crystal, space group, method, remark, configurational energy (I4/m ordering taken as zero) [meV atom⁻¹]
ordered SrZr₀.₅Ti₀.₅O₃, #127, HSE03, doubtful: it includes the strain energy of another functional's geometry, 3.888